formula  space group  case  theory  remark  electron effective mass [m_e]
Tl6NbAsSe8  P-43m, No. 215  -2% (001) biaxial strain  DFT (PBE)  -  0.36
InGa5P6  P3m1, No. 156  +3.6% shear deformation between [1-100] and [11-20]  DFT (PBEsol)  doubtful  0.18
SnGe2SiO8  Pm  -  DFT (PBEsol)  -  0.25
NaMn2InTe4  I-42m, No. 121  ε_[110] = +4.5%, uniaxial  r2SCAN meta-GGA  -  0.73
Sc3AlO6  R3  -  PW91  -  2.54
InGa3Se4  P3m1, No. 156  -  PBE+D3  -  0.09
tetragonal barium peroxide  I4/mmm, No. 139  +5.4% shear deformation between [001] and [100]  DFT (PBE)  -  0.60
HfWO5  Cm, No. 8  +1% biaxial strain in (100), no Poisson relaxation  DFT (PBEsol)  doubtful  0.73
Ge4SSe3  Pm, No. 6  +1% (001) biaxial strain  DFT-LDA  doubtful  0.25
forsterite (Mg2SiO4)  Pnma  at 2.5 GPa  DFT (PBE)  -  0.41
orthorhombic perovskite YGaO3  -  -  DFT (PBEsol)  -  0.46
tetragonal BiOBr  P4/nmm  +2.4% biaxial strain in the (001) plane  PBE+D3(BJ)  -  0.41
Cs2YAgF6  Fm-3m  -  AM05  -  0.56
MgZnSSe  Pmm2, No. 25  ε_[001] = +1%, uniaxial  DFT (PBE)  -  0.18
CsSnClI2  Pmmm, No. 47  ε_[010] = -1.5%, uniaxial  revPBE  -  0.80
CsRbMnHgF6  P4/nmm, No. 129  -  PBE+U  doubtful  0.52
Bi2FeAlO6  R-3  +2% biaxial strain in the (0001) plane, other dimensions held  DFT (PBEsol)  doubtful  2.18
GeSiO4  P321, No. 150  -  DFT (PBEsol)  -  0.57
Al4Sb3P  P-43m  -  PBE+D3  -  0.21
CsKSnCl6  F-43m, No. 216  -  WC  -  0.61
HfSi2N4  P21/m, No. 11  -  GFN1-xTB (tight binding)  doubtful  5.14
CuC5N3H4S  P21, No. 4  +0.5% (001) biaxial strain  r2SCAN+D3(BJ)  doubtful: the k-points may have missed a band edge, or a crossing of bands  5.78
Ga6Te2Se3S  Cm, No. 8  -  r2SCAN+D3(BJ)  -  0.20
SnGeSi2O8  P1, No. 1  -1.2% (001) biaxial strain  DFT (PBEsol)  -  0.61
RbLiNb2O6  R3, No. 146  -  r2SCAN meta-GGA  doubtful  2.22
CdZnS2  P3m1  +3% uniaxial strain along [11-20], other dimensions held  DFT (PBEsol)  -  0.13
hexagonal lanthanum oxide  P-3m1, No. 164  +1.5% (10-10) biaxial strain  DFT (PBE)  doubtful  1.39
SnGe3O8  C2/m, No. 12  -  optB86b-vdW+U  -  0.19
Ga4AlAs5  R3m, No. 160  -  DFT (PBE)  -  0.02
Cs3BiSbBr9  P3m1, No. 156  +3.38% shear deformation between [11-20] and [1-100]  AM05  -  0.37
MgZn2Se3  P3m1, No. 156  -  DFT-LDA  -  0.10
CsAg3O2  P-3m1, No. 164  -  DFT (PBE)  -  1.32